Mg2GaPN4 (Pmn21) | SevenNet-l3i5 (machine-learned potential) | bulk elastic modulus: 149 GPa
Ba2UCoO6 (Fm-3m) | MACE-MPA-0 (machine-learned potential) | bulk elastic modulus: 98 GPa
monoclinic GaAlZn8 (No. 12) | PET-OMAD-S (machine-learned potential) | bulk elastic modulus: 80 GPa
monoclinic Zn6Cu2Mn (No. 12) | r2SCAN (remark: not the ground state) | bulk elastic modulus: 108 GPa